First-principles data

* ordered Hf0.5Ti2.5N2 (C2/m, monoclinic): r2SCAN meta-GGA optical absorption per unit volume of a small spherical particle in water between 400 and 700 nm 18 μm²/μm³, optical absorption per unit volume of a small spherical particle in water between 700 and 1350 nm 4.9 μm²/μm³